Within PBEsol+SOC, FePt$_{2}$Ga (#139) is found to have a computed energy band gap of 0.00 eV.